compound; case; theory; remark; desorption energy of the etch product [eV]
(0001) surface of fluorinated α-Al2O3, 15.3 F atoms/nm²; reaction AlH* + 2 F* → Al vacancy + AlHF2(g) at a top Al atom (originally bonded to 3 O and 3 F), surface unit cell of 1.37 nm²; HSE06-D3(BJ)//r²SCAN+rVV10; not checked against measurements; 4.12
α-AlF3 (11-20); reaction Al* + 3 F* → Al vacancy + AlF3(g) at a top Al atom (originally bonded to 5 F), surface unit cell of 1.39 nm²; r²SCAN+rVV10; not checked against measurements; 4.28
m-HfO2(-111) chlorinated to 9.2 Cl per nm²; reaction Hf(C2H5)3* + Cl* → Hf vacancy + HfCl(C2H5)3(g) at a top Hf atom (originally bonded to 4 O and 3 Cl), surface unit cell of 1.31 nm²; ωB97M-V//r²SCAN+rVV10; "not checked against measurements; includes the strain of a crowded layer; may include a rearrangement of the surface"; 1.82
(01-12) facet of InF3; reaction InCl3* → In vacancy + InCl3(g) at a top In atom (originally bonded to 6 F), surface unit cell of 1.17 nm²; ωB97M-V//r²SCAN+rVV10; "not checked against measurements; a state may be metastable"; 3.26
(100) facet of HfF4; reaction HfI2* + 2 F* → Hf vacancy + HfF2I2(g) at a top Hf atom (originally bonded to 6 F), surface unit cell of 1.52 nm²; RPBE//r²SCAN+rVV10; "not checked against measurements; a state may be metastable"; -0.14
β-ZrF4(-111) slab; reaction ZrCl2* + 2 F* → Zr vacancy + ZrF2Cl2(g) at a top Zr atom (originally bonded to 6 F), surface unit cell of 1.80 nm²; ωB97M-V//r²SCAN+rVV10; not checked against measurements; 2.36
NiCl2(10-14) with an extra NiCl2 formula unit; reaction Ni(PMe3)* + 2 Cl* → NiCl2(PMe3)(g) at the added Ni atom (originally bonded to 4 Cl), surface unit cell of 1.44 nm²; RPBE//r²SCAN+rVV10; "not checked against measurements; a structure isn't fully relaxed; another spin state is close in energy"; 0.13
fluorinated w-ZnO(10-10) (11.9 F/nm²); reaction Zn(OH)* + F* → Zn vacancy + ZnF(OH)(g) at a top Zn atom (originally bonded to 4 F and 1 O), surface unit cell of 1.34 nm²; rev-vdW-DF2//r²SCAN+rVV10; "not checked against measurements; the surface is metastable, as it has a lower form"; 2.51
fluorinated bixbyite In2O3(111), with 3.4 F per nm²; reaction In(hfac)2* + F* → In vacancy + InF(hfac)2(g) at a top In atom (originally bonded to 3 O and 3 F), 1.78 nm² cell; RPBE//r²SCAN+rVV10; "not checked against measurements; a state may be metastable"; -0.09
fluorinated β-Ga2O3 (010) surface with an F coverage of 11.6 nm⁻²; reaction Ga(OCH3)2* + F* → Ga vacancy + GaF(OCH3)2(g) at a top Ga atom (originally bonded to 3 F and 2 O), surface unit cell of 1.37 nm²; rev-vdW-DF2//r²SCAN+rVV10; "not checked against measurements; the surface is metastable, as it has a lower form"; 4.74
(100) facet of HfF4; reaction Hf(PMe3)* + 4 F* → Hf vacancy + HfF4(PMe3)(g) at a top Hf atom (originally bonded to 6 F), surface unit cell of 1.52 nm²; ωB97M-V//r²SCAN+rVV10; not checked against measurements; 4.49
5-fold site on the GaF3(01-12) surface; reaction Ga(acac)3* → Ga vacancy + Ga(acac)3(g) at a top Ga atom (originally bonded to 5 F), surface unit cell of 2.01 nm²; rev-vdW-DF2//r²SCAN+rVV10; "not checked against measurements; a state may be metastable"; 2.54
YF3(010); reaction Y(CH3)* + 2 F* → Y vacancy + YF2(CH3)(g) at a top Y atom (originally bonded to 8 F), 1.66 nm² cell; ωB97M-V//r²SCAN+rVV10; not checked against measurements; 6.44
5-fold site on the ScF3(100) surface; reaction Sc(py)2* + 3 F* → Sc vacancy + ScF3(py)2(g) (py = pyridine) at a top Sc atom (originally bonded to 5 F), surface unit cell of 1.62 nm²; rev-vdW-DF2//r²SCAN+rVV10; "not checked against measurements; a state may be metastable; the vacancy's form may be peculiar to r2SCAN+rVV10"; 4.42
AlOF in amorphous form; reaction Al(NMe2)* + 2 F* → Al vacancy + AlF2(NMe2)(g) at a top Al atom (originally bonded to 4 F and 2 O), on a reconstructed surface, cell area 1.39 nm²; ωB97M-V//r²SCAN+rVV10; "not checked against measurements; one site of one small amorphous model"; 5.58
(001) facet of CuCl2; reaction Cu(DME)* + 2 Cl* → Cu vacancy + CuCl2(DME)(g) (DME = 1,2-dimethoxyethane) at a top Cu atom (originally bonded to 4 Cl), surface unit cell of 1.67 nm²; HSE06-D3(BJ)//r²SCAN+rVV10; "not checked against measurements; a lower magnetic state may exist; a state may be metastable; its electronic state is in doubt"; 2.30
Mo(110) with one atom added on the surface; reaction Mo(HCOO)2* → Mo(HCOO)2(g) at the added Mo atom (originally bonded to 4 Mo), surface unit cell of 1.75 nm²; r²SCAN+rVV10; "not checked against measurements; a state may be metastable"; 6.17
anatase TiO2(101) fluorinated to 10.3 F per nm²; reaction Ti(hfac)4* → Ti vacancy + Ti(hfac)4(g) at a top Ti atom (originally bonded to 4 O and 2 F), surface unit cell of 1.16 nm²; HSE06-D3(BJ)//r²SCAN+rVV10; "not checked against measurements; crowded by its periodic images"; 1.91
(100) facet of LiF; reaction Li(CO)* + F* → Li vacancy + LiF(CO)(g) at a top Li atom (originally bonded to 5 F), surface unit cell of 1.18 nm²; ωB97M-V//r²SCAN+rVV10; not checked against measurements; 3.94
(0001) facet of LaF3; reaction La(hfac)3* → La vacancy + La(hfac)3(g) at a top La atom (originally bonded to 9 F), surface unit cell of 1.33 nm²; RPBE//r²SCAN+rVV10; "not checked against measurements; a state may be metastable; crowded by its periodic images"; -2.15
(110) facet of CuI; reaction Cu(NMe2)* → Cu vacancy + Cu(NMe2)(g) at a top Cu atom (originally bonded to 3 I), surface unit cell of 1.52 nm²; r²SCAN+rVV10; "not checked against measurements; includes a rearrangement of the surface; the vacancy's form may be peculiar to r2SCAN+rVV10"; 4.15
(110) facet of MgF2; reaction Mg(NH3)2* + 2 F* → Mg vacancy + MgF2(NH3)2(g) at a top Mg atom (originally bonded to 5 F), surface unit cell of 1.58 nm²; r²SCAN+rVV10; "not checked against measurements; a state may be metastable"; 5.41
(001) facet of SnF4; reaction SnCl* + 3 F* → Sn vacancy + SnF3Cl(g) at a top Sn atom (originally bonded to 6 F), surface unit cell of 1.65 nm²; r²SCAN+rVV10; not checked against measurements; 4.44
bare NiO(100) surface; reaction Ni(HCOO)2* + 2 H* (on O) → Ni vacancy holding 2 H + Ni(HCOO)2(g) at a top Ni atom (originally bonded to 5 O), surface unit cell of 1.38 nm²; HSE06-D3(BJ)//r²SCAN+rVV10; "not checked against measurements; another spin state is close in energy"; 3.21